Formula & Symmetry & Case & Theory & Mean density of states in a window of roughly ±0.4 eV centred on EF [states/eV per atom] \\
\hline
Ta7PbW8 & Amm2 & middle pair & DFT (PBEsol) & 0.696 \\
TiNb2AlC3 & R3m & - & DFT (PBEsol) & 0.431 \\